c-In2O3, N-for-O substitution adjacent to a Sn-for-In substitution, charge +1, spin 1/2, on the In site with 6 O at a mean 2.18 Å, about C1 symmetry, nucleus: In with 5 O at 2.16 to 2.23 Å and 1 N at 2.17 Å, 2.17 Å from the atom with the most spin
functional: r2SCAN on HSE06 geometries
quadrupolar coupling constant C_Q of ¹¹⁵In: -144 MHz
integrated spin magnetization in the atom's Voronoi volume: -0.007 electrons